Q: What does DFT-HSE06 give for BaC4O4 (space group I4/mcm)?
A: The computed smallest valence-to-conduction band separation at the same k-point is 4.26 eV.

Q: What does DFT-r2SCAN give for the (312) surface of Hf3CuSi3 (space group C2/m)?
A: The vacuum work function is 3.92 eV.